{"compound": "amorphous InGaZnO4 (cooled at 3 K/ps)", "system": "O atom (bonded to 3 Ga; 3.94 Å from the defect) at interstitial H (charge +1; as a hydroxyl; nearest metals Ga at 2.3 Å, Zn at 2.4 Å, Zn at 2.5 Å, Ga at 2.6 Å and Zn at 3.2 Å)", "method": "LAK on r²SCAN geometries", "remark": "such values missed their lab check; a learned potential made the glass", "quadrupole coupling C_Q of ¹⁷O [MHz]": 4.77}